Calculated properties

formula & symmetry & system & method & remark & result \\
\hline
CdZnTeSe & R3m & - & r2SCAN and r2SCAN+rVV10 & - & largest linear electro-optic coefficient 5.04 pm/V; maximum electro-optic figure of merit n³r 95.7 pm/V; largest n³r divided by the dielectric constant along the field 9.47 pm/V \\
BaZnSi & P63/mmc & electrons & r2SCAN + SOC & The undoped crystal's own electrons and holes change the coefficient by 10 μV/K or more up to 10²¹ per cm³ at 300 K, up to 10²¹ at 600 K and up to 10²¹ at 900 K, and the second set's often at heavier doping and lower temperature too. Those values, of which some even have their sign reversed, hang on the overlap, and on giving electrons and holes the same relaxation time. r2SCAN can close a real gap. HSE06 gives these bands no gap & Seebeck coefficient S at T = 300 K and doping concentration 1e+18 cm⁻³ -2 uV/K; Seebeck coefficient S at T = 300 K and doping concentration 1e+19 cm⁻³ -2 uV/K; Seebeck coefficient S at T = 300 K and doping concentration 1e+20 cm⁻³ -2 uV/K; Seebeck coefficient S at T = 300 K and doping concentration 1e+21 cm⁻³ -3 uV/K \\